Calculated properties

Crystal & Symmetry & Case & expt. & Method & Real part of the complex refractive index at 589 nm with excitonic effects \\
\hline
Rb2Cu2HfS4 & C222 & - & - & HSE06+BSE & 2.432 \\
rhombohedral SrAlInSnO$_6$ & R3, rhombohedral & -1% biaxial strain in the (11-20) plane & - & HSE06+BSE & 1.947 \\
MgSnO3 & R-3c & - & - & G0W0+BSE & 2.038 \\
triclinic ordered YAl$_{0.25}$Ga$_{0.75}$O$_3$ & P$\bar{1}$, triclinic & - & - & HSE06+BSE & 2.087 \\
AlAs (aluminium arsenide) & - & - & refractive index 3.18 (near the band-gap wavelength) & HSE06+BSE & 3.352 \\
wurtzite AlN & P63mc & -0.5% uniaxial strain along [0001] & unstrained AlN (P63mc): refractive index 2.11 (at 1550 nm, 300 K) & HSE06+BSE & 2.206 \\
tetragonal SiC (carborundum) & P4$_2$/mnm, tetragonal & -0.8% biaxial strain in the (001) plane & unstrained SiC (β): refractive index 2.63 (red light) & HSE06+BSE & 2.661 \\
hexagonal YTlSe$_2$ & P6$_3$/mmc, hexagonal & -1% biaxial strain in the (0001) plane & - & HSE06+BSE & 3.264 \\
monoclinic ordered Al$_{0.5}$Ga$_{0.5}$SbO$_4$ & P2, monoclinic & +1% biaxial strain in the (001) plane & - & HSE06+BSE & 2.046 \\
delafossite CuAlO2 & R-3m & - & - & HSE06+BSE & 2.463 \\
Mg2SSe & I-42d & -1% biaxial strain in the (001) plane & - & HSE06+BSE & 2.328 \\
tetragonal Zn$_2$GeO$_4$ (zinc orthogermanate) & I$\bar{4}$2m, tetragonal & on the lattice of Zn2SiO4 & unstrained Zn2GeO4 (R-3): refractive index 1.769 (at 589 nm, middle principal value) & HSE06+BSE & 1.883 \\